Simulation summary

Formula & Space group & Case & Method & ΔV/V$_{0}$ [%] \\
\hline
VAlO$_{4}$ & P$\bar{4}$2$_{1}$m & at 12 GPa & PBEsol & -6.154 \\